- amorphous SiO2 surface with a coverage of 4.1 OH/nm², etch step (*O)SiF3 + HF(g) + MeOH(g) → *OH + CH3OH(g) + SiF4(g) (HF breaking the last Si-O back bond, with MeOH as the proton's relay; once the site has reacted with 2 HF), Si center with bond distances of 1.56, 1.57 and 1.57 Å to F and 1.60 Å to O before reaction, 1.60 Å bond cleaved, 1.45 nm² simulation cell: HSE06-D3(BJ)//r2SCAN+rVV10 (remark: one patch of a glass that a learned potential made; one site of one small amorphous model; the surface is metastable, as it has a lower form) computed thin-slab energy gap before the reaction step, taking surface states into account 7.52 eV, vacuum-aligned HOMO level of the starting slab -9.15 eV, lowest unoccupied level of the slab relative to the vacuum level before reaction -1.62 eV, computed thin-slab E_gap incl. surface states after reaction and desorption of any volatile product 7.14 eV, highest occupied orbital energy ε_HOMO of the slab relative to E_vac (post-step, any volatile product removed) -8.69 eV, vacuum-aligned lowest unoccupied level of the product slab, free of gaseous products -1.54 eV
- polar orthorhombic hafnium oxide (Pca2_1), Co_Hf center: r2SCAN (remark: this charge state isn't settled) Bader charge on Co for defect charge state q = +3 1.69 e, Bader charge on Co for defect charge state q = +2 1.70 e, Bader charge on Co for defect charge state q = +1 1.74 e, Bader charge on Co for defect charge state q = 0 1.67 e, Bader charge on Co for defect charge state q = -1 1.69 e, Bader charge on Co for defect charge state q = -2 1.40 e
- Si vacancy with added H near the interface of SiO2 on Si(001) (model 3), 3.4 Å from interface 1 on the Si side: r2SCAN (remark: one site in one model; shallow levels aren't counted; includes a wider rearrangement of the stack; its rebonding leaves an atom further out short of a bond) thermodynamically stable charge state with the Fermi level at the Si valence band maximum 0.00 e
- ZrO2 (P21/c), baddeleyite structure, axes a < b < c, β = 99°, in tension along [001], other stresses relaxed: r2SCAN (remark: past the peak, where the crystal may have given way) E_strain at tensile strain ε = 8.4% 54.7 meV per atom